Calculated properties

rev-vdW-DF2 run on Ba3Sr3BiSb2Cl3 (space group Cm) (remark: doubtful: it includes the strain energy of another functional's geometry) finished: enthalpy of formation = -1.62 eV per atom
SevenNet-0 (machine-learned potential) run on Mg2MoWN4 (space group C2/m) finished: Voigt–Reuss–Hill shear modulus = 74.51 GPa, E_VRH = 204.2 GPa, highest zone-center phonon frequency of the computed cell = 763.9 cm^-1, MgMoN2–MgWN2 mixing energy (P63/mmc endmembers as reference) = -0.639 meV per atom, Hill-averaged Poisson ratio = 0.370, longitudinal sound velocity v_l (polycrystalline) = 6.686 km/s
hybrid DFT (HSE06) run on RbCl3 (space group R-3m), fluorine atom occupying a chlorine lattice site (2-fold site), 8.33% F (remark: doubtful) finished: theoretical largest energy gap near the Fermi level = 3.119 eV
MACE-MPA-0 (machine-learned potential) run on Hf2WAl3 (space group R-3m) finished: bulk modulus K = 146 GPa